Computed values

| crystal | system | functional | remark | result |
|---|---|---|---|---|
| gas-phase reaction BiH2(OtBu) → BiH2 + OtBu | - | a collision-limit estimate on CCSD(T)//PBE0-D3(BJ) | not checked against measurements | log10 of an upper bound on the high-pressure rate constant in s⁻¹ at 200 °C -7.7; log10 of an upper bound on the high-pressure rate constant in s⁻¹ at 300 °C -3.2; log10 of an upper bound on the high-pressure rate constant in s⁻¹ at 400 °C 0.0 |
| gas-phase reaction Al(CH3)3 + SiH3OH → Al(OSiH3)(CH3)2 + CH4 | second reactant: a molecular model of a lone silanol, in its smallest model; surface modeled: silica | ωB97X-D3(BJ) | - | entropy of reaction at 298 K and 1 bar -8.6 J/(mol K); ΣZPE(products) − ΣZPE(reactants) 3.5 kJ/mol |
| polar o-HfO$_2$ (Pca21) with 12.5% Y on the cation sublattice in adjacent-site clusters and 3.12% compensating vacancies on the O sublattice | σ = 0, Hf$_{28}$Y$_4$O$_{62}$ simulation cell, monodomain, direction 1 = longest axis, direction 3 = +P defined from the fluorite structure | r²SCAN+rVV10 | not checked against measurements; functionals disagree widely | e33 piezoelectric coefficient 0.07 C m⁻² |
| Ru(0001) with a quarter monolayer of atomic oxygen adsorbed at hcp hollows in a (2×2) arrangement | surface Ru atom (bonded to H and 9 Ru; 1.2 Å below the adsorbate-free surface's top heavy atom; one of 2 alike) beside reacted SiH4 (split into SiH2 (on Ru) and 2 × H (on Ru)), coverage 0.99 × 10¹⁴ cm⁻² | r²SCAN on r²SCAN+rVV10 geometries | other products may be lower | Bader atomic charge q(Ru) in the electronic ground state 0.04 e; Bader charge of Ru with the core hole (hole charge included) -0.25 e |